{"compound": "V_O near the orthorhombic Hf0.5Zr0.5O2(100)/amorphous SiO2 interface", "system": "distance to interface 2 = 3.3 Å, in a-SiO2, Si coordination number 2", "method": "HISS", "remark": "one site in one model; the same calculation in HSE06 missed its lab check", "transition level above valence band of orthorhombic Hf0.5Zr0.5O2 (+2/0) [eV]": 2.12}